{"formula": "hydroxylated α-cristobalite SiO₂(101) with 4.9 single silanols per nm²", "case": "etch step (*O)3SiF + CH2F2(g) → (*O)2SiF2 + *OCH2F (CH2F2 breaking the Si-O back bond), surface unit cell of 1.63 nm²", "xc": "r²SCAN+rVV10", "QTAIM charge of the reacting Si atom in the transition state [e]": 3.38, "QTAIM charge of the reacting O atom in the transition state [e]": -1.57, "QTAIM charge of the reacting C atom in the transition state [e]": 0.93, "QTAIM charge of the reacting F atom in the transition state [e]": -0.84}